Q: What does DFT-PBEsol give for SnIn$_2$MgAs$_4$ (No. 5)?
A: The energy difference ΔE with respect to the I-42m ordered configuration is 4.703 meV per atom.

Q: What does SevenNet-0 (machine-learned potential) give for Mn$_7$Co (No. 225) (remark: not the ground state; without LO-TO splitting)?
A: The highest-frequency Γ mode without LO–TO splitting is 263 cm⁻¹.

Task: estimate the DFT (r2SCAN) result for V$_7$Nb$_6$ (No. 166).
Answer: density of states N(E) averaged over approximately E$_F$ ± 0.4 eV 0.995 states/eV per atom

Q: What does r²SCAN+rVV10 give for Zn$_2$Co$_3$Ge (No. 164)?
A: The density of states N(E) averaged over approximately E$_F$ ± 0.2 eV is 0.373 states/eV per atom.